Calculated properties

methylated amorphous SiO2 (a model of SiOCH), with 2.8 Si-CH3 and 1.4 OH per nm², RuO4 adsorbed on a full inhibitor layer of butyl(dimethylamino)dimethylsilane (bound by SiMe2(nBu)(NMe2) + H* → SiC6H15* + C2H7N; 0.7 per nm²), 1.45 nm² cell, gas at 10 Pa | transition-state theory on optB88-vdW//r2SCAN+rVV10 (remark: not checked against measurements; one patch of a glass that a learned potential made; the slab may have a lower form; with estimated vibrations) | log10 of the equilibrium fractional coverage by the intact molecule, ignoring reactions (250 °C) -6.9
amorphous Si$_3$N$_4$, surface groups: 4.3 NH$_2$/nm² + 4.3 NH/nm², RuO4 adsorbed on a full inhibitor layer of benzenethiol (bound by PhSH + NH2* → C6H5S* + NH3; 3.4 per nm²), less one molecule per cell,, at a gas pressure of 10 Pa, in a 1.16 nm² simulation cell | transition-state theory on HSE06-D3(BJ)//r2SCAN+rVV10 (remark: not checked against measurements; one patch of a glass that a learned potential made; the slab has a lower form; with estimated vibrations) | log10 of the equilibrium fractional coverage by the intact molecule, ignoring reactions (250 °C) -6.9
bare W(110), tetrakis(dimethylamido)hafnium adsorbed on a full inhibitor layer of butylamine (bound by BuNH2 → C4H10N* + ½ H2; 6.1 per nm²), less one molecule per cell,, 1.48 nm² cell, gas at 10 Pa | transition-state theory on optB88-vdW//r2SCAN+rVV10 (remark: not checked against measurements; with estimated vibrations) | log10 of the equilibrium fractional coverage by the intact molecule, ignoring reactions (250 °C) -8.1